Computed values

1. V_O with 2 added H near the a-SiO2/a-InGaZnO4 interface, 2.2 angstroms inside the InGaZnO4 (amorphous) from interface 1: HISS (remark: one site in one model; the passivant doesn't stay bonded at the defect; includes a wider rearrangement of the stack; an unsure charge correction; not checked against measurements) energy released on binding 2 free H atoms, for EF = E_CBM of amorphous InGaZnO4 4.53 eV
2. a-Al2O3 with OH coverage of 7.2 nm⁻², surface O atom (bonded to H and 2 Al, and to Ta of the adsorbate; donating an H bond to O; 1.4 Å below the adsorbate-free surface's top heavy atom) beside intact adsorbed TaF5, adsorbed at an areal density of 0.90/nm²: HSE06 ΔSCF on r2SCAN+rVV10 geometries (remark: its lab check passed, but had no case like this; one small patch, and a learned potential made the glass; the surface is metastable, as it has a lower form; a bond of the surface opens) binding energy Eb of the oxygen 1s level with respect to the vacuum level of the surface without adsorbates (calibrated to one measured line) 536.95 eV, EB(O 1s) − EB(substrate O 1s) 0.96 eV
3. cubic BN, Y dopant on a B site, zero net charge: GGA-PBEsol (remark: from a small supercell, whose images affect the defect strongly) interatomic separation r(Y-N) for the 4 N atoms closest to Y 1.96 Å, Y–N bond-stretching force constant (4 nearest N neighbours) 26.7 eV/Å²
4. hafnon (HfSiO4), Si-site vacancy, M_tot = 2 μ_B at q = -2, M_tot = 1 μ_B at q = -3: r²SCAN (remark: one charge is never the lowest (negative U); the spin is unsure; such values missed their lab check) energy released on relaxing charge state -2 from the equilibrium geometry of charge state -3 to its own 1.04 eV, mean number of phonons emitted (Huang–Rhys factor) on relaxing in charge state -2 from the charge -3 geometry 37, ħω_eff, charge state q = -2, along the -2/-3 configuration coordinate 22 meV, energy released on relaxing charge state -3 from the equilibrium geometry of charge state -2 to its own 1.09 eV, mean number of phonons emitted (Huang–Rhys factor) on relaxing in charge state -3 from the charge -2 geometry 39, ħω_eff, charge state q = -3, along the -2/-3 configuration coordinate 22 meV
5. Gd- and Ta-codoped o-Hf0.5Zr0.5O2 (Pca2₁), Gd at 6.25% and Ta at 6.25% of the cation sublattice, unstressed, one Hf14Zr14Gd2Ta2O64 special quasi-random structure, single-domain, long axis labelled 1, positive 3 along the polarization relative to the fluorite parent phase: DFT-LDA (remark: not checked against measurements) stress-form piezoelectric constant (e33) -1.67 C/m², stress-form piezoelectric constant (e31) -1.29 C/m², stress-form piezoelectric constant (e32) -1.52 C/m², stress-form piezoelectric constant (e15) -0.16 C/m², stress-form piezoelectric constant (e24) 0.78 C/m²
6. SiO2 on strained Si0.75Ge0.25(110), lattice-matched in-plane to Si, Si dangling bond (backed by three Si, a centre of the Pb family) with added F near the interface, 1.0 Å deep in Si0.75Ge0.25, measured from interface 1: HISS (remark: one site in one model; the site was built around H, so may be tight; a lower structure may be missing; not checked against measurements) binding energy of F relative to a free F atom (positive if bound), charge state 0 before and after binding 5.72 eV, binding energy relative to an isolated F atom (positive if bound) with the Fermi level at the valence band maximum of Si0.75Ge0.25 5.72 eV, binding energy relative to an isolated F atom with the Fermi level at midgap of Si0.75Ge0.25 (positive = bound) 5.72 eV, energy released on binding a free F atom with the Fermi level at the bottom of the Si0.75Ge0.25 conduction band 5.53 eV
7. acac adsorbed on Al/Sc-terminated Al3Sc(111), acac: acetylacetonate: rev-vdW-DF2 (remark: this method missed its lab check) formation energy relative to CH4(g), H2O(g) and H2(g) 2.90 eV
8. clean Mo(110), ordered monolayer of the carboxylic acid C12H24O2 (R-COOH → RCOO* + ½ H2, R = undecyl), 3.58 molecules/nm², 1 per cell: optB88-vdW on rev-vdW-DF2 geometries (remark: not checked against measurements; noisy by about 0.05 eV) Φ_bare 4.85 eV
9. wet-etch step in which acid hydrolysis with H3O⁺(aq) breaks the B-O bond of B(OH)2-OSi(OH)3 (model cluster for borosilicate glass), no further explicit waters, etchant at 1 mol/L, associative path: ωB97M-V/C-PCM//B3LYP-D4 (remark: this method missed its lab check; the change with temperature is unreliable; with so few waters the separated reactants lie too high, so the etchant seems too reactive) common logarithm of the transition-state theory (TST) rate per bond per second in 1 molar etchant at 80 °C 2.0, common logarithm of the transition-state theory (TST) rate per bond per second in 1 molar etchant at 160 °C 4.0
10. gaseous MgHCl⁺, doublet, cation of: chlorohydridomagnesium: ωB97X-D3(BJ) internuclear separation R(Mg–H) 2.299 Å, internuclear separation R(Mg–Cl) 2.107 Å, chlorine–magnesium–hydrogen angle 179 degrees
11. an O vacancy near the interface of HfO2/SiO2 on Si(110), 2.2 Å into the amorphous SiO2 from interface 2, the first interface of SiO2 with HfO2, at a site bonded to 1 Hf + 1 Si: HSE (remark: one site in one model; one charge is only metastable; this method missed its lab check; includes rebonding) optical (vertical) transition level ε_opt(+1→0) above the valence band edge of Si 0.63 eV, reorganisation energy released in charge state 0 after vertical charge transition from +1 1.25 eV, configuration coordinate displacement ΔQ for the +1/0 transition 6.0 amu^½ Å
12. dissociative electron ionisation of an isolated SO2F2 molecule into SO2F⁺, atomic fluorine and 2 outgoing electrons: PBE0-D3(BJ)//ωB97X-D3(BJ) (remark: not checked against measurements) Eth (thermochemical, 0 K) 15.11 eV
13. Mn + Bi system (two neutral atoms in free space), head-on approach along the lowest potential curve found, at the stated c.m. energy: scalar-relativistic MP2 (remark: not checked against measurements; lacks spin-orbit coupling, which matters here) r_min(E = 1 eV) 2.182 Å, r_min(E = 3 eV) 1.997 Å, r_min(E = 10 eV) 1.723 Å, r_min(E = 30 eV) 1.462 Å, r_min(E = 100 eV) 1.168 Å, r_min(E = 300 eV) 0.904 Å
14. TiBr4(ads) + AlH3(ads) → AlH3Br(ads) + TiBr3(ads) on Al-terminated γ-TiAl(110): harmonic transition-state theory on rev-vdW-DF2 (remark: this method missed its lab check on barriers; a bond is so stretched that an adsorbate may be little more than its pieces; a lower path, on which other bonds change too, may exist) log10 of the reverse reaction rate per site in s⁻¹ at unit coverages and 300 °C 1.3
15. otherwise clean GaAs(110), reaction H* + H* → H2(g) (recombinative desorption) at two bonded surface atoms (Ga-H and As-H), 1.35 nm² cell: r2SCAN+rVV10 Bader charge on the reacting As atom in the transition state -0.55 e, Bader charge on the reacting Ga atom in the transition state 0.80 e
16. amorphous InGaZnO4 generated with a cooling rate of 3 K/ps, Ga atom (neighbours O at 1.81, 1.83 and 1.92 Å; H at 1.65 Å; nearest metal Zn at 3.06 Å; 1.65 Å from the defect) at an O vacancy holding two H (charge +2; as one H on metal and a hydroxyl; the missing O was bonded to 1 In, 1 Ga and 2 Zn; nearest metals Ga at 1.9 Å, Zn at 2.1 Å, Zn at 2.5 Å, In at 2.6 Å and Ga at 3.5 Å): LAK on r2SCAN geometries (remark: such values missed their lab check; a learned potential made the glass; includes a lasting rearrangement of the glass) ⁷¹Ga quadrupole coupling C_Q (eQV_zz/h) -14.1 MHz, EFG asymmetry parameter η 0.26
17. HfCl4 adsorbed on bare rutile TiO2(110), coverage 0.87 per nm², intact: r2SCAN+rVV10 (remark: at best metastable, as a reacted form is lower in r2SCAN+rVV10) minimum Cl-Ti distance between adsorbate Cl and surface Ti 2.42 Å, minimum Hf-O distance between adsorbate Hf and surface O 2.07 Å, largest Δr(Hf–Cl) upon adsorption 0.362 Å
18. InGaZnO4 in the R3m structure with 11.1% Lu occupancy of the In positions (dopant density 1.4×10²¹ cm⁻³), layered Ga/Zn ordering, periodically repeated neutral impurities, r2SCAN lattice of the pure host crystal, spin-orbit coupling not included: LAK on r2SCAN geometries (remark: not checked against measurements) zone-folding-corrected conduction-band group velocity relative to the undoped band's, at the Fermi level that one electron per dopant would give 0.99, unfolded conduction band (CB) weight at the Fermi level for an electron density equal to the dopant density 97 %, lutetium admixture in the conduction band at the level reached if each dopant gave one electron 0.9 %, percentage contribution of the replaced atom to the undoped conduction band, at the level it would fill to if each dopant gave one electron 2.9 %
19. Si-H scission by F⁻(aq) (SiGe model cluster: Si(GeH3)F2-H), 3 extra explicit H2O, [etchant] = 1 M, associative alternative to the lowest pathway found: LC-ωPBE-D3(BJ)/SMD//B3LYP-D4 (remark: this method missed its lab check; rough, as a constrained structure stands in for a saddle) Gibbs free energy barrier at 25 °C (largest rise from the reactants or any preceding minimum) 87.0 kJ/mol
20. gas-phase reaction Y(OH)3 → Y(OH)2 + OH: a collision-limit estimate on r2SCAN-D4//PBE0-D3(BJ) (remark: not checked against measurements) log10 of an upper bound on the high-pressure rate constant in s⁻¹ at 200 °C -37.6, log10 of an upper bound on the high-pressure rate constant in s⁻¹ at 300 °C -28.0, log10 of an upper bound on the high-pressure rate constant in s⁻¹ at 400 °C -21.2
21. a-SiO2 surface at a coverage of 4.1 OH/nm², band of the Si-O stretch of O bonded to Hf and Si (mixed with the antisymmetric Hf-O stretch of O bonded to Hf and Si; the 2nd highest in wavenumber of 3 such; one mode per cell) at the reacting site after the step O-H* + (O)2HfCl2* → (O)3HfCl* + HCl (earlier: HfCl4 binds at O-H and loses Cl as HCl, then the grafted group loses Cl as HCl to another O-H), 1.5 nm² surface cell: r2SCAN+rVV10 (remark: not checked against measurements; one small patch, and a learned potential made the glass; the product may have lower forms) infrared intensity per cell for polarization perpendicular to the surface 5.9 km/mol
22. gaseous CBrI2, name: bromodiiodomethyl radical: ωB97X-D3(BJ) net atomic charge of carbon in the Hirshfeld scheme -0.15 e, net atomic charge of bromine in the Hirshfeld scheme 0.03 e, Hirshfeld charge per I atom 0.06 e, Hirshfeld Nα − Nβ for the C atom 0.62, Hirshfeld Nα − Nβ for the Br atom 0.13, Hirshfeld spin on each I 0.12
23. Lu + Au system (two neutral atoms in free space), lowest electronic state found, unrestricted calculation: scalar-relativistic PBE0 (remark: unlike r2SCAN's) difference between the numbers of majority- and minority-spin electrons at 0.45 Å 0.00, difference between the numbers of majority- and minority-spin electrons at 0.6 Å 2
24. the gas-phase oxidative addition Ru(C2H5)Cp(CO) + SiH4 → RuH(C2H5)(SiH3)Cp(CO): transition-state theory with Eckart tunneling on ωB97M-V//ωB97X-D3(BJ) (remark: this method missed its lab check on rates; part of the path wasn't followed, so the barrier may be higher; may be far slower at low pressure) decadic logarithm of the fraction of reactive collisions in the infinite-pressure limit at 100 °C -9.8, decadic logarithm of the fraction of reactive collisions in the infinite-pressure limit at 200 °C -8.4, decadic logarithm of the fraction of reactive collisions in the infinite-pressure limit at 300 °C -7.4, decadic logarithm of the fraction of reactive collisions in the infinite-pressure limit at 400 °C -6.7
25. bare W(110), inhibitor layer of 1-octanethiol (bound by OctSH → C8H17S* + ½ H2), 1.48 nm² cell: rev-vdW-DF2//r2SCAN+rVV10 (remark: r2SCAN+rVV10 missed its lab check on layers' densities and losses) saturation coverage, until sites run out or further molecules gain over 2.0 eV less than the first 6.1 molecules per nm²
26. periodic stack of TiO2 and ZrO2 (110) layers sharing one rutile lattice, 1/3 periodicity in cation planes, stress-free cell, space group Pm, ideal rutile frame with a ≤ b: DFT-LDA (remark: not checked against measurements) lattice parameter a 4.764 Å, lattice parameter b 4.764 Å, c lattice parameter 3.177 Å, cell volume divided by the number of formula units 36.05 Å^3, maximum absolute deviation of the lattice angles α, β, γ from 90° 0.7 degrees
27. Cu_5 cluster on Si(110):H with each top-layer Si atom bonded to one H, most stable configuration found, no reaction with the surface: r2SCAN+rVV10 (remark: this method missed its lab check; a larger cell may hold a lower, longer shape; rests on an intact structure that is metastable against reacting with the surface) Eb/n relative to isolated adatoms (positive = attractive) 0.59 eV, adatom detachment energy (one atom, final state an isolated adatom) 0.24 eV, energy per atom relative to the bulk metal 1.75 eV, Eb = (E_slab + n E_atom − E_cluster/slab)/n 2.38 eV, E_3 + E_2 − EN (adsorbed clusters, N the total number of atoms) 1.29 eV
28. Ti(OiPr)4 adsorbed on TiN(111), with a full layer of O in the places of the next N, molecularly adsorbed at 0.68 per nm²: vdW-DF2 (remark: not checked against measurements; an idealized termination; a bond of the surface opens) binding energy to the surface (negative if bound) -2.42 eV
29. HCl oxidative addition at Rh(Me-amd)(CO)2 forming RhH(Me-amd)Cl(CO)2 in the gas phase, Me-amd: N,N'-dimethylacetamidinate: PBE0-D3(BJ)//ωB97X-D3(BJ) (remark: the same calculation in ωB97M-V missed its lab check on activation energies) singlet TS enthalpy relative to isolated reactants (T = 298 K) 59.9 kJ/mol
30. one Ne atom on free-standing pristine monolayer h-BN, at the transition state for passing through: HSE06-D3(BJ) on r2SCAN+rVV10 geometries (remark: bonds of the sheet break open) theoretical occupied–unoccupied gap at the Brillouin-zone centre (72-atom periodic sheet) 2.98 eV
31. pseudomorphic Fe on Ir(100), 3 monolayers: r2SCAN+rVV10 E_vac − EF 4.13 eV, closest film–substrate contact to Ir, first film layer 2.59 Å, Bader charge per atom in the first layer 0.35 e, abs(μ_spin) per atom (Hirshfeld, top layer) 3.20 μB, first moment of the top layer's d-projected DOS relative to EF -1.58 eV
32. bare Cu(111), RuO4 adsorbed on a full inhibitor layer of (dimethylamino)dimethyl(octyl)silane (bound by SiMe2(nOct)(NMe2) → SiC12H28N* + ½ H2; 1.3 per nm²), less one molecule per cell,, 1.48 nm² cell, gas at 10 Pa: transition-state theory on rev-vdW-DF2//r2SCAN+rVV10 (remark: not checked against measurements; with estimated vibrations) log10(equilibrium coverage) of the molecularly adsorbed species at 250 °C, as a fraction of sites and with reactions neglected 0.0